DFT results

Formula, Symmetry, System, Theory, Remark, Result
cubic niobium carbide (NbC), Fm-3m, "silicon impurity atoms dissolved, element-rich limits at μ_i = μ_i(pure element) or where a vacancy formation energy reaches zero, other compounds neglected", optB86b-vdW on r2SCAN geometries, not checked against measurements; this route is in doubt, "Nb-rich equilibrium activation enthalpy of interstitial diffusion, with its most stable site as the zero of energy 6.89 eV; C-rich equilibrium activation enthalpy of interstitial diffusion, with its most stable site as the zero of energy 7.02 eV"
Ti2AlC, P63/mmc, "Pt migration by the vacancy mechanism, on Al's site, paired with a vacancy of Al", optB86b-vdW on r2SCAN geometries, not checked against measurements, solute–vacancy binding enthalpy at 0 K (positive when the pair is bound) 0.21 eV
a-Al2O3-coated a-In3GaZn2O8, -, added F atom (bonded to 1 Al at 1.83 Å and 1 Ga at 1.95 Å with an angle of 133°; 0.7 Å into the amorphous In3GaZn2O8 from the interface) at an O vacancy with added 2 F (charge 0; 0.7 Å into the amorphous In3GaZn2O8 from the interface) in a stack, r2SCAN ΔSCF on HSE06 geometries, atoms' shifts narrowly missed their lab check; one small model of the interface, "XPS binding energy of F 1s from the valence-band edge of amorphous In3GaZn2O8, with single-line calibration to experiment 683.81 eV"
the gas-phase oxidative addition Mo(C6H6)(CO)2 + CH3OH → MoH(C6H6)(CH3O)(CO)2, -, -, ωB97X-D3(BJ), -, activation entropy ΔS‡ at 298 K and 1 bar for the singlet pathway from isolated reactants -164.9 J/(mol K); zero-point energy of the singlet transition state relative to the separated reactants -9.3 kJ/mol
monolayer WSe2, -, "one impact of a neutral 35 eV Ar atom, θ = 0°, impact parameters 0.51 Å to the topmost Se and 1.48 Å to W 1.7 Å below the top, T = 0 K, depth z positive into the slab from the highest host atom, z < 0 above it", r2SCAN molecular dynamics, "one trajectory, not a mean", ΔPE at 1 fs -0.01 eV; ΔPE at 6 fs 0.08 eV; ΔPE at 11 fs 0.95 eV; ΔPE at 16.2 fs 5.84 eV; ΔPE at 23.9 fs 21.42 eV; ΔPE at 34.7 fs 11.23 eV
"amorphous mixed oxide of indium, gallium and zinc in the atomic proportions 1:1:2", -, "O atom (neighbours Ga at 1.87 Å (which has 4 O), Ga at 1.87 Å (4 O), Zn at 1.92 Å (4 O)), no defects, quench no. 7, restructured to lower energy, spectral broadening 1 eV, energy calibration based on the experimental peak position of ZnO", r2SCAN with half a core hole, not checked against measurements; a learned potential made the glass, O K-edge XAS cross section at the maximum of the sole peak 1.35 Mb
corundum (alumina), -, "magnesium–gallium defect pair (Mg_{Al}–Ga_{Al}), charge +1, spin 1, about C1 symmetry, nucleus: O with 3 Al at 1.86 to 2.04 Å, 6.17 Å from the atom with the most spin", PBEsol on HSE06 geometries, -, isotropic part of the ¹⁷O hyperfine tensor -10.8 MHz; ¹⁷O anisotropic hfi parameter (A∥ − a)/2 -34.7 MHz; quadrupolar coupling constant χ of oxygen-17 -6.88 MHz; local spin population from Voronoi analysis 0.445 electrons
"hydroxylated w-ZnO(10-10) (3.0 terminal OH, 3.0 bridging OH and 3.0 H2O per nm²)", -, "reaction O-H* + WF6 → O-WF5* + HF (first ligand exchange), 1.34 nm² surface cell", transition-state theory on ωB97M-V//r2SCAN+rVV10, r2SCAN+rVV10 missed its lab check on barriers; other bonds change too, log10 of the rate coefficient in s⁻¹ for crossing the barrier out of the adsorbed state at 100 °C -3.9; log10 of the rate coefficient in s⁻¹ for crossing the barrier out of the adsorbed state at 200 °C -0.3; log10 of the rate coefficient in s⁻¹ for crossing the barrier out of the adsorbed state at 300 °C 2.0; log10 of the rate coefficient in s⁻¹ for crossing the barrier out of the adsorbed state at 400 °C 3.7
SiO2/4H-SiC(11-20) interface, -, Si atom (bonded to 4 O at 1.61 to 1.62 Å; 3.6 Å from the defect's centre; 3.3 Å into the amorphous SiO2 from the other interface) at interstitial C (charge 0; 4.7 Å into the amorphous SiO2 from the interface) in a stack, HSE06 ΔSCF, atoms' shifts narrowly missed their lab check; one small model of the interface; the frozen core made Si's shifts 12% too large in test molecules, "E_B(Si 2p, with defect) − E_B(Si 2p, same atom without defect) 0.07 eV"
Ga vacancy near the interface of coherently strained Al0.25Ga0.75N on GaN(0001), -, "3.6 Å into the GaN from interface 1 (Ga-face (0001) GaN against Al0.25Ga0.75N), site bonded to 4 N", TASK, one site in one model; a metastable level in HSE06; the defect moves or rebonds away from this site; the same calculation in HSE06 missed its lab check, (+3/+2) charge transition level above the VBM of GaN 0.66 eV
tetragonal ordered AlSb0.5As0.5, P-4m2, "aluminum-site beryllium, alloy with an ordered atomic arrangement", HSE06 hybrid DFT, "spin-orbit coupling matters here, and is left out; may be too deep; not checked against measurements", charge-state transition level (0/−) referenced to the VBM 0.21 eV; charge-state transition level (0/−) under the CBM 1.13 eV
the reaction SiH3Cl* → SiH2Cl* + H* on Si-terminated MnP-type RhSi(011) (axes b < a < c) precovered with 10.1 F per nm², -, 1.58 nm² cell, harmonic transition-state theory on rev-vdW-DF2, this method missed its lab check on clean surfaces' barriers; the layer has a lower arrangement that the search missed; the saddle has no imaginary mode on a rigid slab; the surface itself rearranges; counts from the reactant's rearranged layer; may include a further rebuilding of the surface; any barrier to entering the layer is left out; the saddle is mainly another motion than the bond's breaking, "log10(reaction probability per collision from the gas) at 300 °C, site blocking by the layer ignored -0.4"
"silicon (001) (clean, 2x1 reconstruction)", -, "band of the twist of GeH2 bonded to two Ge (one mode per cell) at the reacting site after the step Ge2H6(g) → Ge2H5* + H* (at the two atoms of one dimer (bare Si and bare Ge)), cell area 2.4 nm²", rev-vdW-DF2, not checked against measurements; the product may have lower forms, surface-normal component of the infrared intensity per cell 0.4 km/mol
BaTiO3 with the perovskite structure, -, "(111) film clamped to the lattice of SrRuO3, space group R3m, pseudocubic axes a ≤ b ≤ c", r2SCAN+rVV10, "this method missed its lab check; the cell is polar, so this may be a frozen ferroelectric's response; r2SCAN+rVV10 missed a lab check of how strain shifts anatase's soft mode", soft-mode fraction of the ionic dielectric constant along a 0.75; soft-mode share of the b-axis lattice permittivity 0.75
reaction RhCl(CO)2* + O* → RhCl(CO)* + CO2* on the Rh(100) surface, -, -, r2SCAN+rVV10//rev-vdW-DF2, this method puts whole depositions too far uphill, reaction energy at infinite separation of the adsorbed species 0.30 eV
the reaction Si2H6* → SiH3SiH2* + H* on Si-terminated tetragonal WSi2(112) precovered with 12.9 O per nm², -, 1.24 nm² cell, rev-vdW-DF2, this method missed its lab check on clean surfaces' barriers; the surface itself rearranges; may include a further rebuilding of the surface; it binds differently on the clean surface, "transition-state destabilization relative to the clean surface, both energies referenced to the gas (positive = less stable) 0.82 eV"